Within r2SCAN+rVV10, a vacuum-separated Hf₀.₅Zr₀.₅O₂ (101) slab containing 8 cation planes and constructed from the non-centrosymmetric orthorhombic structure (space group Pca2_1) (polar axis c, Hf and Zr in alternate planes, in-plane lattice relaxed, with areas as cut, with 1 × (OH⁻ added on the positive face and H⁺ added on the negative face) per 37 Å² cell) (remark: not checked against measurements) is found to have a lower principal in-plane strain from the bulk's lattice (positive if tensile) of -2.96 %, a higher principal in-plane strain from the bulk's lattice (positive if tensile) of 0.90 % and an energy gained by relaxing the in-plane lattice of 25.5 meV per cation.
Within r2SCAN+rVV10, a freestanding ZrO₂ membrane with (100) faces and 6 cation layers, derived from the centrosymmetric Pbcn polymorph (indexing cell: 5.0 × 5.6 × 5.2 Å, in-plane lattice: relaxed, reference area: as cut, surfaces: bare) (remark: not checked against measurements; the Pbcn crystal isn't quite a minimum; the film left that phase as it relaxed, and what it became depends on the search) is found to have a lower principal in-plane strain from the bulk's lattice (positive if tensile) of -7.70 %, a higher principal in-plane strain from the bulk's lattice (positive if tensile) of -1.42 % and an energy gained by relaxing the in-plane lattice of 189.1 meV per cation.
Within r2SCAN+rVV10, a vacuum-separated HfO₂ (010) slab containing 4 cation planes and constructed from the non-centrosymmetric orthorhombic structure (space group Pca2_1) (polar c axis, optimized in-plane lattice constants, as-cut surface areas used, unpassivated) (remark: not checked against measurements) is found to have a lower principal in-plane strain from the bulk's lattice (positive if tensile) of -0.98 %, a higher principal in-plane strain from the bulk's lattice (positive if tensile) of 1.78 % and an energy gained by relaxing the in-plane lattice of 11.1 meV per cation.